First-principles data

Within PBEsol, hexagonal Ni$_{3}$Sb (No. 194) (+0.5% (0001) biaxial strain) is found to have a strain normal to the (0001) plane of -0.484 %.